DFT results

Task: estimate the PBEsol on HSE06 geometries result for the H–Mg complex (H_i–Mg_Ga) in GaAs (charge -1, spin 1/2, about Cs symmetry, nucleus: As with 1 H at 1.71 Å, 3 Ga at 2.45 to 2.57 Å and 1 Mg at 2.58 Å, 1.71 Å from the atom with the most spin) (remark: this charge is never the stable one; not fully relaxed; the isotropic part lacks core polarization; in a test radical the isotropic part was over 25% off the all-electron value).
Answer: Fermi contact hyperfine constant of ⁷⁵As 511 MHz and axial hyperfine interaction parameter b for ⁷⁵As (where A∥ = a + 2b) 17.7 MHz